{"compound": "GeSc2S4", "space_group": "I-4m2", "system": "(100) surface, 7.8 Å film", "method": "DFT-LDA", "surface energy σ [J m-2]": 0.6}
{"compound": "TiW2 intermetallic", "space_group": "Fmmm, No. 69", "system": "(100) face, film thickness 6.3 Å", "method": "r²SCAN+rVV10", "remark": "doubtful: it includes the strain energy of another functional's geometry", "surface energy σ [J m-2]": 3.7}
{"compound": "B2 MnPd", "space_group": "Pm-3m, No. 221", "system": "(110) face, film thickness 13.0 Å", "method": "r2SCAN meta-GGA", "remark": "not the ground state; doubtful: it includes the strain energy of another functional's geometry", "surface energy σ [J m-2]": 1.4}
{"compound": "zinc-blende BeS", "system": "(110) face, film thickness 20.7 Å", "method": "r2SCAN meta-GGA", "surface energy σ [J m-2]": 0.7}
{"compound": "Al3As2Bi", "space_group": "I-4m2, No. 119", "system": "(100) face, film thickness 4.2 Å", "method": "DFT (PBE)", "remark": "doubtful: it includes the strain energy of another functional's geometry", "surface energy σ [J m-2]": 0.4}
{"compound": "MgAg2 intermetallic", "space_group": "Immm, No. 71", "system": "(001) face, film thickness 17.7 Å", "method": "DFT (PBE)", "remark": "doubtful: it includes the strain energy of another functional's geometry", "surface energy σ [J m-2]": 1.0}
{"compound": "In5P3As2", "space_group": "R3m, No. 160", "system": "(11-20) face, film thickness 4.3 Å", "method": "PET-MAD-S 1.6 (machine-learned potential)", "surface energy σ [J m-2]": 0.5}
{"compound": "CSi3", "space_group": "P3m1, No. 156", "system": "(11-20) face, film thickness 10.1 Å", "method": "MEAM (force field)", "surface energy σ [J m-2]": 2.2}
{"compound": "gallium aluminum arsenide (Ga3AlAs4)", "space_group": "Cm, No. 8", "system": "(010) face, film thickness 4.0 Å", "method": "DFT (PBE)", "remark": "doubtful: it includes the strain energy of another functional's geometry", "surface energy σ [J m-2]": 0.5}
{"compound": "C49 TiSi2", "space_group": "Cmcm, No. 63", "system": "(001) face, film thickness 5.4 Å", "method": "PET-OMAD-S (machine-learned potential)", "surface energy σ [J m-2]": 1.9}
{"compound": "Ga2AlPSb2", "space_group": "P3m1", "system": "(11-20) surface, 8.4 Å film", "method": "DFT (PBE)", "remark": "doubtful: it includes the strain energy of another functional's geometry", "surface energy σ [J m-2]": 0.5}
{"compound": "In3PAsSb", "space_group": "Imm2, No. 44", "system": "(010) face, film thickness 4.4 Å", "method": "TPSS", "remark": "doubtful: it includes the strain energy of another functional's geometry", "surface energy σ [J m-2]": 0.3}
{"compound": "CdPb intermetallic", "space_group": "R-3m, No. 166", "system": "(11-20) face, film thickness 10.1 Å", "method": "DFT (PBEsol)", "surface energy σ [J m-2]": 0.4}
{"compound": "TiGeSi", "space_group": "Imm2", "system": "(010) surface, 3.5 Å film", "method": "DFT-LDA", "remark": "doubtful: it includes the strain energy of another functional's geometry", "surface energy σ [J m-2]": 1.6}
{"compound": "Mg3Ru2 intermetallic", "space_group": "P4_132, No. 213", "system": "(001) face, film thickness 7.0 Å", "method": "DFT (PBE)", "surface energy σ [J m-2]": 1.4}
{"compound": "GaAlNP", "space_group": "P3m1, No. 156", "system": "(11-20) face, film thickness 8.6 Å", "method": "DFT (PBEsol)", "surface energy σ [J m-2]": 0.4}
{"compound": "MnZnS2", "space_group": "P3m1", "system": "(11-20) surface, 5.8 Å film", "method": "r2SCAN meta-GGA", "remark": "not the ground state", "surface energy σ [J m-2]": 0.5}
{"compound": "Zr3Ga2 intermetallic", "space_group": "P4/mbm, No. 127", "system": "(100) face, film thickness 3.7 Å", "method": "PET-OMat-S (machine-learned potential)", "surface energy σ [J m-2]": 1.9}
{"compound": "Hg2Mg3S4Se", "space_group": "R3m, No. 160", "system": "(11-20) face, film thickness 6.2 Å", "method": "DFT (PBEsol)", "surface energy σ [J m-2]": 0.4}
{"compound": "diaspore (HAlO2)", "space_group": "Pnma", "system": "(010) surface, 5.7 Å film", "method": "DFT (PBEsol)", "surface energy σ [J m-2]": 1.6, "measured": "HAlO2 (boehmite, Cmcm): mean surface energy = 0.5 J/m² (surface enthalpy)"}
{"compound": "2H-GaSb", "system": "(11-20) face, film thickness 4.3 Å", "method": "DFT (PBEsol)", "surface energy σ [J m-2]": 0.4}
{"compound": "indium boride (In2B)", "space_group": "Pnnm, No. 58", "system": "(001) face, film thickness 9.5 Å", "method": "PET-OMat-S (machine-learned potential)", "surface energy σ [J m-2]": 0.6}
{"compound": "platinum nickel silicide (PtNiSi2)", "space_group": "Pmn2_1, No. 31", "system": "(100) face, film thickness 3.5 Å", "method": "DFT (PBE)", "surface energy σ [J m-2]": 1.5}
{"compound": "tantalum tungsten nitride (Ta3WN4)", "space_group": "Imm2, No. 44", "system": "(100) face, film thickness 7.3 Å", "method": "DFT (PBEsol)", "surface energy σ [J m-2]": 3.0}
{"compound": "barium copper arsenide (BaCu2As2)", "space_group": "I4/mmm, No. 139", "system": "(100) face, film thickness 4.2 Å", "method": "DFT (PBEsol)", "surface energy σ [J m-2]": 0.8}
{"compound": "MgZn2Te3", "space_group": "Imm2", "system": "(100) surface, 6.5 Å film", "method": "WC", "remark": "doubtful: it includes the strain energy of another functional's geometry", "surface energy σ [J m-2]": 0.4}
{"compound": "CdO", "space_group": "Fm-3m", "system": "(001) surface, 21.5 Å film", "method": "PBE+D3(BJ)", "remark": "doubtful: it includes the strain energy of another functional's geometry", "surface energy σ [J m-2]": 0.9, "measured": "CdO (Fm-3m): mean surface energy = 0.5 J/m² (rough surface enthalpy from heat of dissolution of powder, heat of solution calorimetry)"}
{"compound": "titanium iridium oxide (TiIrO4)", "space_group": "Cmmm, No. 65", "system": "(100) face, film thickness 12.8 Å", "method": "DFT (PBEsol)", "surface energy σ [J m-2]": 1.5}
{"compound": "rock-salt LaAs", "space_group": "Fm-3m", "system": "(001) surface, 9.3 Å film", "method": "DFT (PBE)", "surface energy σ [J m-2]": 0.6}
{"compound": "potassium phosphide (K3P)", "space_group": "P6_3/mmc, No. 194", "system": "(0001) face, film thickness 4.9 Å", "method": "PET-OMat-S (machine-learned potential)", "surface energy σ [J m-2]": 0.2}
{"compound": "BaPb3 intermetallic", "space_group": "R-3m, No. 166", "system": "(0001) face, film thickness 14.3 Å", "method": "DFT (PBEsol)", "surface energy σ [J m-2]": 0.4}
{"compound": "La4N3H3", "space_group": "P2/m, No. 10", "system": "(100) face, film thickness 12.0 Å", "method": "DFT (PBEsol)", "surface energy σ [J m-2]": 0.7}